We ran HSE06 (partly with r2SCAN force constants) + T-matrix and Boltzmann transport on O-site As in α-gallium(III) oxide in R-3c, No. 167 (orientationally averaged, +5 charge state, As displaced on relaxation into an interstitial–vacancy-like pair, without phonon–carrier scattering) (remark: the same calculation in r2SCAN missed its lab check on dopants that give free carriers; the defect's scattering is probably a little low; rough, as a distortion around the defect is nearly unstable) and found that its defect concentration giving Δκ<sub>L</sub>/κ<sub>L</sub>,0 = −10% at 300 K is 8.3e+18 cm⁻³ and its defect concentration giving Δκ<sub>L</sub>/κ<sub>L</sub>,0 = −50% at 300 K is 1.2e+20 cm⁻³. When In-site Sb in ZnInGaO<sub>4</sub> (indium gallium zinc oxide) in R3m, No. 160 (modeled as ordered, net charge +2 per defect, ignoring phonon scattering by free carriers, mean over all directions) is calculated with HSE06 (partly with r2SCAN force constants) + T-matrix and Boltzmann transport (remark: the same calculation in r2SCAN missed its lab check on dopants that give free carriers; the defect's scattering is probably a little low; the real, disordered material conducts heat much less well), the defect concentration giving Δκ<sub>L</sub>/κ<sub>L</sub>,0 = −10% at 300 K is 1e+20 cm⁻³.